Computed values

formula & case & method & remark & result \\
\hline
amorphous Ta2O5 with 4.7 OH/nm² & reaction O-H* + MoCl5 → O-MoCl4* + HCl at a full inhibitor layer of butanethiol (bound by BuSH + OH* → C4H9S* + H2O; 3.1 per nm²), supercell area of 1.27 nm² & HSE06-D3(BJ)//r²SCAN+rVV10 & not checked against measurements; from a constrained structure, not a true saddle; one patch of a glass that a learned potential made; the reference layer relaxed to a lower form; the slab has a lower form & barrier height measured from the adsorbed state 0.52 eV \\
reaction TiCpCl3* → Ti(cyclo[CCHCHCHCH])Cl3* + H* on Si-terminated C54-TiSi2(111) precovered with 8.8 Cl per nm² & A = 1.36 nm² & optB88-vdW//rev-vdW-DF2 & the same calculation in rev-vdW-DF2 missed its lab check on clean surfaces' barriers; the surface itself rearranges; the layer rearranges into a lower form than its reference; the barrier may be too high, as the path starts above the reactants' lowest state; counts from the reactant's rearranged layer; the top may be too high, as its layer is in a higher form than the reactant's; the search may have missed a lower arrangement of the layer; may include a further rebuilding of the surface & activation barrier relative to the adsorbed reactant 2.59 eV \\
amorphous WO3 with 4.1 OH per nm² (a model of tungsten's native oxide) versus amorphous SiO2 with 4.1 OH per nm² & initial uptake of tricarbonyl(trimethylenemethane)ruthenium with no inhibitor, precursor at 10 Pa & transition-state theory on HSE06-D3(BJ)//r²SCAN+rVV10 (no better than guessing on published processes) & r2SCAN+rVV10 missed its lab check on sticking probabilities; first steps on ideal surfaces, not a film's selectivity; one patch of a glass that a learned potential made; the reference surface relaxed to a lower form; the slab has a lower form; this approach missed its lab check on selectivity & log₁₀ of the uptake selectivity ratio, oxidized W over SiO2, at 150 °C 0.2 \\
Co(CH2CHCH2)(CO)2 on Co/Si-terminated CoSi(100) with 3.8 preadsorbed CO per nm² & A = 1.56 nm² & RPBE//rev-vdW-DF2 & the same calculation in rev-vdW-DF2 missed its lab check on clean surfaces; an adsorbed state may be short-lived; the clean surface's cell may differ in width & change in E_ads with respect to the pristine surface (positive = less strongly bound) 0.06 eV \\